Calculated properties

## orthorhombic Sb2Se3 (Pnma), interstitial Zn
DD-RSH-CAM results
nearest-neighbour Zn–Se distance, charge state +2: 2.44 angstrom
nearest-neighbour Zn–Se distance, charge state 0: 2.48 angstrom